Computed values

We ran r²SCAN+rVV10 on polar orthorhombic (Pca21) HfO₂ with Ba on 3.12% of the cation sites and compensating vacancies on 1.56% of the O sites ((111) layer under equibiaxial strain of -3%, one Hf₃₁BaO₆₃ special quasi-random cell, domain-wall-free polarization reversal through the tetragonal phase) (remark: not checked against measurements; the tetragonal structure is no minimum here, so the path may pass by others) and found that its switching barrier is 93.5 meV per formula unit, its energy of the reversed state relative to the start, with the dopants left in place is 84.6 meV per formula unit, its spontaneous polarization (half the charge switched along c) is 56.2 μC/cm² and its spontaneous polarization (normal to the film) is 33.9 μC/cm².
When an O atom (neighbours Ga at 1.85 Å (which has 4 O), Zn at 1.87 Å (3 O), In at 2.27 Å (6 O), In at 2.39 Å (6 O); 3.02 Å from the defect) at an O vacancy (charge 0; the missing O was bonded to 2 Ga and 1 Zn; nearest metals Ga at 1.6 Å, Ga at 1.6 Å, Zn at 2.0 Å, Zn at 3.8 Å and In at 3.8 Å) in amorphous InGaZnO4 is calculated with r2SCAN (remark: such values missed their lab check; a learned potential made the glass), the quadrupole coupling C_Q of ¹⁷O is 3.19 MHz and the field-gradient asymmetry η is 0.33.
When the ligand transfer O* + NbF5 → O-NbF4* + F*, which hands F to a top Al atom (originally bonded to 3 O) on bare α-Al2O3(0001) (1.37 nm² cell) is calculated with RPBE//r²SCAN+rVV10 (remark: not checked against measurements), the adsorption energy before reaction (negative if bound) is -2.50 eV and the reaction energy (from the separated reactants to the product) is -2.84 eV.
When [Cu(C₃H₂O₄)(OH)]²⁻(aq) (T-shaped, singlet, ligand bound by 2 carboxyl O; ligand, in any protonation state: malonate) is calculated with ωB97M-V/SMD//B3LYP-D4 with no outer waters, the HOMO energy is -8.012 eV, the LUMO energy (may be a diffuse state) is 0.911 eV, the continuum solvation energy is -825.9 kJ/mol and the dipole moment (about the center of mass) is 7.63 D.
We ran RPBE + a Boltzmann size-effect model on L12 Mg3In in Pm-3m (averaged over orientations, single crystal with fully diffuse surfaces) (remark: not checked against measurements; its bulk resistivity comes from a calculation that missed its lab check) and found that its square-wire resistivity at 295 K (5 nm wide) is 24.1 μΩ cm, its square-wire resistivity at 295 K (10 nm wide) is 15.1 μΩ cm, its square-wire resistivity at 295 K (20 nm wide) is 10.6 μΩ cm and its square-wire resistivity at 295 K (50 nm wide) is 7.84 μΩ cm.
When a Pd vacancy defect (Vac_Pd) in Al₃Pd₂ in P3̄m1 is calculated with r²SCAN + defect scattering theory (remark: not checked against measurements), the residual resistivity in the dilute limit (averaged over directions) is 7.76 μΩ cm per at.%, the residual resistivity in the dilute limit (along a) is 6.73 μΩ cm per at.% and the residual resistivity in the dilute limit (along c) is 9.82 μΩ cm per at.%.
When gaseous SiMe3(OiPr) (name: isopropoxytrimethylsilane) is calculated with r²SCAN-D4//ωB97X-D3(BJ) (remark: not checked against measurements), the vertical ionization energy is 8.99 eV and the adiabatic ionization energy is 8.72 eV.
We ran r²SCAN+rVV10 on polar orthorhombic (Pca21) HfO₂ with Si on 6.25% of the cation sites ((001) film with εxx = εyy = -3% in the film plane, one quasirandom Hf₃₀Si₂O₆₄ supercell, monodomain, index 1 for the long axis, index 3 for the polarization direction relative to fluorite) (remark: not checked against measurements; functionals disagree widely) and found that its piezoelectric constant d33,f of a clamped film (along its normal) is 0.08 pm/V.
When an Al vacancy defect (Vac_Al) in AlZr in Cmcm is calculated with PBEsol + defect scattering theory (remark: not checked against measurements; it's magnetic in only some functionals), the residual resistivity in the dilute limit (averaged over directions) is 31.2 μΩ cm per at.%.
We ran RPBE on rescaled r²SCAN geometries on a free-standing (112̄0) nanofilm (thickness 1.76 nm) of TaN in P6̄m2 (12 monolayers) and found that its density of states at the Fermi level is 0.191 states/(eV atom).
When the gas-phase reaction GeH3(vinyl) → GeH2 + C2H4 is calculated with PBE0-D3(BJ), the magnitude of the transition state's imaginary frequency is 1108 cm-1, the Ge-H distance in the transition state (breaking bond) is 1.577 Å, the Ge-C distance in the transition state (breaking bond) is 2.158 Å and the C-H distance in the transition state (forming bond) is 1.488 Å.
When an ordered monolayer of the carboxylic acid C12H24O3 (R-COOH → RCOO* + ½ H2, R = 11-hydroxyundecyl) on bare Ru(0001) is calculated with optB88-vdW on rev-vdW-DF2 geometries (remark: not checked against measurements; a small difference, which magnifies errors), the reaction energy per added molecule (on going from 3.97 to 4.54 per nm², negative if favourable) is -3.1 eV and the reaction energy per added molecule (on going from 4.54 to 5.29 per nm², negative if favourable) is -2.1 eV.